- barium rhenium oxide (Ba$_{3}$Re$_{2}$O$_{9}$) [R$\bar{3}$m, rhombohedral]: r2SCAN (remark: the magnetic order is undecided) magnetic moment 0.00 μB per atom
- lithium vanadium fluoride (Li$_{2}$VF$_{6}$) [C2/m, monoclinic], (20$\bar{1}$) surface: r2SCAN semilocal ionisation energy 7.19 eV, semilocal electron affinity 6.48 eV